Computed values

InAl2NP2 (space group P3m1), (11-20) surface, 3.7 Å film | GGA-PBE | γ_surf 0.22 J/m²
(010) GaAl₂As₂P surface (space group Cm), 6.0 Å film | AM05 (remark: doubtful: it includes the strain energy of another functional's geometry) | γ_surf 0.79 J/m²
(001) CoPd surface (space group C2/m), 17.5 Å film | GGA-PBEsol | γ_surf 2.14 J/m²
(112̄0) In₂AlPSb₂ surface (space group P3m1), 8.7 Å film | GGA-PBE (remark: doubtful: it includes the strain energy of another functional's geometry) | γ_surf 0.24 J/m²
(100) α-CdSO₄ surface, 13.0 Å film | GGA-PBEsol | γ_surf 0.39 J/m²
(100) TaNiAl₂ surface (space group I4̄m2), 9.4 Å film | DFT-LDA | γ_surf 2.09 J/m²
(101̄0) NaBaP surface (space group P6̄2m), 6.8 Å film | MACE-MPA-0 (machine-learned potential) | γ_surf 0.59 J/m²
(001) TaSi₂ surface (space group I4/mmm), 12.2 Å film | RPBE | γ_surf 1.73 J/m²
(112̄0) ordered In₀.₅Al₀.₅Sb surface (space group P3m1), 9.1 Å film | GGA-PBE | γ_surf 0.36 J/m²
(112̄0) InScZnO₄ surface (space group R3m), 5.1 Å film | GGA-PBE (remark: doubtful: it includes the strain energy of another functional's geometry) | γ_surf 1.17 J/m²
(110) bcc Fe surface, 16.0 Å film | EAM (force field) | γ_surf 1.65 J/m²; vs experiment: Fe (bcc, Im-3m): mean surface energy = 2.1 J/m²
(001) Pb₃SSe₂ surface (space group Immm), 19.2 Å film | GGA-PBEsol | γ_surf 0.44 J/m²
BaWO4 (space group I41/amd), (110) surface, 8.5 Å film | PET-OMat-S (machine-learned potential) | γ_surf 0.36 J/m²
(112̄0) Cd₂Hg₂SeTe₃ surface (space group R3m), 9.3 Å film | GGA-PBE | γ_surf 0.14 J/m²
TiZnTe4 (space group P2/m), (100) surface, 11.8 Å film | DFT-LDA (remark: doubtful: it includes the strain energy of another functional's geometry) | γ_surf 0.19 J/m²
(0001) hexagonal Ni₃Sn surface, 6.3 Å film | GGA-PBEsol | γ_surf 1.68 J/m²